| Compound | Symmetry | Functional | Dense-line contrast of the mask [%] | Reticle-induced offset in best focus between two pitches [nm] |
|---|---|---|---|---|
| BaGdO$_3$ | R$\bar{3}$c | Meep, on r2SCAN | 99.5 | 15.9 |
| SrOs$_2$Si$_2$ | I4/mmm | Meep, on r2SCAN | 95.9 | 6.3 |
| Nb$_8$W$_6$O$_7$ | P4/mmm | Meep, on r2SCAN | 93.2 | 7.9 |
| Hf3Cu4Si2 | P-62m | Meep, on r2SCAN | 95.3 | 6.4 |
| MnBe2 | P63/mmc | Meep, on r2SCAN | 96.4 | 6.3 |
| ScRu$_2$Al | Fm$\bar{3}$m | Meep, on r2SCAN | 92.1 | 11.2 |
| half-Heusler MnIrSn | - | Meep, on r2SCAN | 96.1 | 7.3 |